Fr2PdH6(110) (No. 225) (9.6 Å film) was studied in MS1, where its ionization potential (IP) equals 5.23 eV.